compound	symmetry	method	volume [Å³/atom]
cubic HfNi₄Pt	F-43m, No. 216	r²SCAN	13